First-principles data

compound	space group	system	theory	computed E_g (direct) [eV]
WMo3S4Se4	Pm	-3% biaxial strain in the (001) plane, other dimensions held	HSE06@PBE	1.396